According to r²SCAN, Sr₂GeO₃ (space group P1) has a calculated lowest direct bandgap of 1.04 eV.

At the r²SCAN level, WRuIr2Pt (space group C2/m) shows a ρ_calc of 19.79 g/cm3, a formation energy with respect to competing phases of 65 meV atom⁻¹, an E_coh of 7.08 eV atom⁻¹ and a density of states at the Fermi energy of 0.68 per eV per atom.

According to r2SCAN+rVV10, Mg₃O₂Se (space group P4/mmm) has a cell volume per atom of 13.5 Å^3/atom.

At the r²SCAN level, SiO₂ (space group I4̄2d) shows a ΔHf of -2.66 eV atom⁻¹. Measurements on SiO2 (alpha, P3121) find a formation enthalpy of -910.94 kJ/mol (298 K).